We ran r2SCAN molecular dynamics on the recoil ejection of Si(CH3)2 from the surface of amorphous SiO2 with 4.1 Si-CH3 per nm² (recoil: 15.83 eV to whole Si(CH₃)₂, direction: outward normal, Si-O bonds to surface: 2, depth of group's Si below highest atom: 2.64 Å, cell: 1.45 nm², temperature: 0 K, one trajectory) (remark: a learned potential made the glass) and found that its attractive force drawing Si(CH₃)₂ back to the surface after 7.45 fs is 5.59 eV/Å, its attractive force drawing Si(CH₃)₂ back to the surface after 15.94 fs is 5.94 eV/Å, its attractive force drawing Si(CH₃)₂ back to the surface after 24.02 fs is 5.07 eV/Å, its attractive force drawing Si(CH₃)₂ back to the surface after 35.1 fs is 1.73 eV/Å, its attractive force drawing Si(CH₃)₂ back to the surface after 46.32 fs is 1.77 eV/Å and its attractive force drawing Si(CH₃)₂ back to the surface after 57.96 fs is 3.34 eV/Å.